DFT results

Task: estimate the r2SCAN result for monoclinic As₄Hf₂Ni₂Pd₂Zr (Pm, monoclinic).
Answer: volume per atom 17.0 Å³/atom

Task: estimate the r2SCAN result for Fr3(B12H12)At (R-3m).
Answer: volume per atom 15.3 Å³/atom

Q: What does r2SCAN give for orthorhombic Be₂Na₂O₉Si₃ (Pnma, orthorhombic)?
A: The volume per atom is 11.8 Å³/atom.

Task: estimate the r2SCAN result for monoclinic Cs₃O₇RbV₂ (C2/m, monoclinic).
Answer: volume per atom 21.1 Å³/atom

Task: estimate the r2SCAN result for tetragonal AgAu₂Cu (I4/mmm, tetragonal).
Answer: volume per atom 16.0 Å³/atom

Q: What does r2SCAN give for rhombohedral CrTa₂V₃ (R3̄m, rhombohedral)?
A: The volume per atom is 14.6 Å³/atom.

Task: estimate the r2SCAN result for monoclinic CeN₄PuSr₂ (P2/m, monoclinic).
Answer: volume per atom 16.8 Å³/atom

Q: What does r2SCAN give for Sc6InGa2 (Immm)?
A: The volume per atom is 22.2 Å³/atom.